Calculated properties

At the ωB97M-V//r2SCAN+rVV10 level, the reaction Ru(cymene)(chd·H)* + H2 → RuH(cymene)(chd·H)* + H* (with that H on an atom that held the fragment) on amorphous HfO2 with 6.7 OH per nm², carrying the product of O-H* + Ru(cymene)(chd) → O-Ru(cymene)(chd·H)* (1.19 nm² cell) (remark: not checked against measurements; a lower path may exist; one patch of a glass that a learned potential made) shows an activation barrier (from the adsorbed state) of 1.98 eV and a transition-state energy (relative to the separated reactants) of 1.82 eV.
At the rev-vdW-DF2//r2SCAN+rVV10 level, the reaction MoO2(acac)2 → C10H13MoO6* + H* (by C-H scission, on the surface's metal atoms; MoO2(acac)2 = bis(acetylacetonato)dioxomolybdenum) at a full inhibitor layer of butanethiol (bound by BuSH → C4H9S* + ½ H2; 5.6 per nm²) on bare TiN(100) (1.78 nm² cell) (remark: not checked against measurements; from a constrained structure, not a true saddle; its electronic state is in doubt; the reference layer relaxed to a lower form) shows an activation barrier (from the adsorbed state) of 4.37 eV.
According to ωB97M-V//r2SCAN+rVV10, the reaction MoOCl4 → MoOCl4(Cl)* (in which the surface's Si-Cl bond parts, with what it took from the surface in brackets) on alpha-cristobalite SiO2(101) with a surface Cl concentration of 4.9 atoms nm⁻² (supercell area of 1.63 nm²) (remark: r2SCAN+rVV10 missed its lab check on barriers) has an activation barrier (from the adsorbed state) of 1.69 eV and a transition-state energy (relative to the separated reactants) of 1.15 eV.
According to HSE06-D3(BJ)//r2SCAN+rVV10, the reaction [C6H5FN]* + MoCl5 → Cl* + [C6H5FN]MoCl4 at a full inhibitor layer of FC6H4NH2 (bound by FC6H4NH2 + OH* → C6H5NF* + H2O; 3.6 per nm²) on amorphous Al2O3 with 7.2×10¹⁴ OH/cm² (supercell area of 1.11 nm²) (remark: not checked against measurements; from a constrained structure, not a true saddle; one patch of a glass that a learned potential made; the adsorbed precursor is ionized, so this holds only at about one per cell; the constraint may raise the top; the slab has a lower form) has an activation barrier (from the adsorbed state) of 1.86 eV.
At the optB88-vdW//r2SCAN+rVV10 level, the reaction C4H7O2* + H2 → nPrCOOH + H* at a full inhibitor layer of butanoic acid (bound by nPrCOOH → C4H7O2* + ½ H2; 6.3 per nm²) on clean Ru(0001) surface (supercell area of 1.57 nm²) (remark: r2SCAN+rVV10 missed its lab check on layers' densities and losses) shows an activation barrier (from the adsorbed state) of 0.93 eV, a transition-state energy (relative to the separated reactants) of 0.65 eV, a reaction energy (from the separated reactants to the adsorbed products) of 0.35 eV, a reaction energy (from the separated reactants to the separated products) of 1.59 eV, a reaction energy (from the separated reactants to the separated products, with the surface annealed) of 1.42 eV and a desorption energy of the gaseous product of 1.24 eV.
At the HSE06-D3(BJ)//r2SCAN+rVV10 level, the reaction Ru(dmbd)(CO)3 → Ru(dmbd)(CO)2* + CO (Ru(dmbd)(CO)3 = tricarbonyl(2,3-dimethylbutadiene)ruthenium) on Cl- and NH-capped β-Si3N4(0001) (6.0 and 6.0 sites/nm², respectively) (supercell area of 1.50 nm²) (remark: r2SCAN+rVV10 missed its lab check on barriers) shows an activation barrier (from the adsorbed state) of 1.66 eV and a transition-state energy (relative to the separated reactants) of 1.13 eV.
At the HSE06-D3(BJ)//r2SCAN+rVV10 level, the reaction Mo(NtBu)2(NMe2)* + H2 → MoH(NtBu)(NHtBu)(NMe2)* on amorphous MoO3 with 4.1 OH per nm² (a model of molybdenum's native oxide), carrying the product of O-H* + Mo(NtBu)2(NMe2)2 → O-Mo(NtBu)2(NMe2)* + HNMe2 (supercell area of 1.46 nm²) (remark: not checked against measurements; from a constrained structure, not a true saddle; one patch of a glass that a learned potential made) shows an activation barrier (from the adsorbed state) of 1.23 eV and a transition-state energy (relative to the separated reactants) of 1.12 eV.
At the r2SCAN+rVV10 level, the reaction C6H9* + H2 → BuCCH + H* at a full inhibitor layer of 1-hexyne (bound by BuCCH → C6H9* + ½ H2; 5.4 per nm²) on bare W(110) (1.48 nm² cell) (remark: this method missed its lab check on layers' densities and losses; a barrierless path may exist; a higher saddle may lie on the way; a lower path may exist; the saddle may be that of another motion) shows an activation barrier (from the adsorbed state) of 0.44 eV, a transition-state energy (relative to the separated reactants) of 0.42 eV and a largest barrier from a minimum on the path itself of 1.16 eV.